Computed values

Crystal & System & Theory & Remark & Result \\
\hline
Pca2₁ Hf₀.₅Zr₀.₅O₂ with 6.25% Ce on the cation sites & (111) film at -1% biaxial strain, one quasi-random Hf15Zr15Ce2O64 cell, uniform polarization reversal with the polar and spacer layers swapping roles & r2SCAN+rVV10 & not checked against measurements & energy of the reversed state relative to the start, with the dopants left in place -0.7 meV per formula unit; spontaneous polarization (half the charge switched along c) 52.9 μC/cm²; spontaneous polarization (normal to the film) 31.2 μC/cm² \\
polar orthorhombic (Pca21) ZrO2 with Sr on 3.12% of the cation sites and compensating vacancies on 1.56% of the O sites & (001) film at +1% biaxial strain, one quasi-random Zr31SrO63 cell, uniform polarization reversal with the polar and spacer layers swapping roles & PBEsol & not checked against measurements & energy of the reversed state relative to the start, with the dopants left in place 17.1 meV per formula unit; spontaneous polarization (half the charge switched along c) 46.1 μC/cm² \\
Pca2₁ Hf₀.₅Zr₀.₅O₂ with 6.25% Ge on the cation sites & stress-free, one quasi-random Hf15Zr15Ge2O64 cell, uniform polarization reversal with the polar and spacer layers swapping roles & PBEsol & not checked against measurements & energy of the reversed state relative to the start, with the dopants left in place -0.1 meV per formula unit; spontaneous polarization (half the charge switched along c) 45.6 μC/cm² \\
polar orthorhombic (Pca21) Hf0.5Zr0.5O2 with V on 6.25% of the cation sites and N on 3.12% of the anion sites & stress-free, one quasi-random Hf15Zr15V2O62N2 cell, uniform polarization reversal with the polar and spacer layers swapping roles & r2SCAN & not checked against measurements & energy of the reversed state relative to the start, with the dopants left in place 16.9 meV per formula unit; spontaneous polarization (half the charge switched along c) 43.8 μC/cm² \\
vacancy-compensated Yb-doped Pca2₁ HfO₂, Yb on 6.25% of cation sites and vacancies on 1.56% of O sites & stress-free, one quasi-random Hf30Yb2O63 cell, uniform polarization reversal with the polar and spacer layers swapping roles & r2SCAN+rVV10 & not checked against measurements & energy of the reversed state relative to the start, with the dopants left in place 14.1 meV per formula unit; spontaneous polarization (half the charge switched along c) 50.0 μC/cm² \\
polar orthorhombic (Pca21) ZrO2 with B on 6.25% of the cation sites and compensating vacancies on 1.56% of the O sites & stress-free, one quasi-random Zr30B2O63 cell, uniform polarization reversal with oxygen crossing the cation planes, through Pbcm & PBEsol & not checked against measurements & energy of the reversed state relative to the start, with the dopants left in place 13.9 meV per formula unit; spontaneous polarization (half the charge switched along c) 62.5 μC/cm² \\
Si-doped polar orthorhombic (Pca2_1) ZrO₂ with Si on 6.25% of cation sites, the dopants filling adjacent cation planes normal to the polar phase's c axis in turn & stress-free, Zr30Si2O64 cell, uniform polarization reversal with the polar and spacer layers swapping roles & PBEsol & not checked against measurements & energy of the reversed state relative to the start, with the dopants left in place -27.9 meV per formula unit; spontaneous polarization (half the charge switched along c) 42.4 μC/cm² \\
Pca2_1 HfO₂:(Y,Sc) with 3.12% Y and 3.12% Sc on the cation sublattice and 1.56% charge-compensating V_O on the O sublattice & stress-free, one quasi-random Hf30YScO63 cell, uniform polarization reversal with the polar and spacer layers swapping roles & PBEsol & not checked against measurements & energy of the reversed state relative to the start, with the dopants left in place 17.5 meV per formula unit; spontaneous polarization (half the charge switched along c) 50.8 μC/cm² \\
La- and F-doped o-HfO₂ (Pca2₁), La on 12.5% of cation sites and F on 6.25% of anion sites & stress-free, one quasi-random Hf28La4O60F4 cell, uniform polarization reversal with the polar and spacer layers swapping roles & r2SCAN & not checked against measurements & energy of the reversed state relative to the start, with the dopants left in place 66.8 meV per formula unit; spontaneous polarization (half the charge switched along c) 41.9 μC/cm² \\
vacancy-compensated Nd-doped Pca2₁ HfO₂, Nd on 6.25% of cation sites and vacancies on 1.56% of O sites & stress-free, one quasi-random Hf30Nd2O63 cell, uniform polarization reversal with the polar and spacer layers swapping roles & r2SCAN+rVV10 & not checked against measurements & energy of the reversed state relative to the start, with the dopants left in place 24.5 meV per formula unit; spontaneous polarization (half the charge switched along c) 48.2 μC/cm² \\
polar orthorhombic (Pca21) HfO2 with Ta on 3.12% of the cation sites and N on 1.56% of the anion sites & stress-free, one quasi-random Hf31TaO63N cell, uniform polarization reversal with the polar and spacer layers swapping roles & r2SCAN & not checked against measurements & energy of the reversed state relative to the start, with the dopants left in place 4.5 meV per formula unit; spontaneous polarization (half the charge switched along c) 52.4 μC/cm² \\
polar Pca2₁ Hf₀.₅Zr₀.₅O₂ with cation-site fractions of 6.25% Sc and 6.25% Ta & stress-free, one quasi-random Hf14Zr14Sc2Ta2O64 cell, uniform polarization reversal with the polar and spacer layers swapping roles & LDA & not checked against measurements & energy of the reversed state relative to the start, with the dopants left in place 0.7 meV per formula unit; spontaneous polarization (half the charge switched along c) 57.0 μC/cm² \\
Pca2₁ HfO₂ with 6.25% Ce on the cation sites & (111) film at +1% biaxial strain, one quasi-random Hf30Ce2O64 cell, uniform polarization reversal with the polar and spacer layers swapping roles & PBEsol & not checked against measurements & energy of the reversed state relative to the start, with the dopants left in place 0.0 meV per formula unit; spontaneous polarization (half the charge switched along c) 49.6 μC/cm² \\
vacancy-compensated Sb-doped Pca2₁ Hf₀.₅Zr₀.₅O₂, Sb on 6.25% of cation sites and vacancies on 1.56% of O sites & stress-free, one quasi-random Hf15Zr15Sb2O63 cell, uniform polarization reversal with the polar and spacer layers swapping roles & PBEsol & not checked against measurements & energy of the reversed state relative to the start, with the dopants left in place 21.9 meV per formula unit; spontaneous polarization (half the charge switched along c) 47.2 μC/cm² \\
polar orthorhombic (Pca21) HfO2 with La on 3.12% of the cation sites, Gd on 3.12% of the cation sites and compensating vacancies on 1.56% of the O sites & stress-free, one quasi-random Hf30LaGdO63 cell, uniform polarization reversal with the polar and spacer layers swapping roles & r2SCAN & not checked against measurements & energy of the reversed state relative to the start, with the dopants left in place 16.4 meV per formula unit; spontaneous polarization (half the charge switched along c) 46.3 μC/cm² \\
polar orthorhombic (Pca21) HfO2 with Y on 12.5% of the cation sites and compensating vacancies on 3.12% of the O sites, with the dopants filling adjacent cation planes in turn, normal to the polar phase's a axis & stress-free, Hf28Y4O62 cell, uniform polarization reversal with oxygen crossing the cation planes, through Pbcm & r2SCAN & not checked against measurements & energy of the reversed state relative to the start, with the dopants left in place 36.4 meV per formula unit; spontaneous polarization (half the charge switched along c) 68.7 μC/cm² \\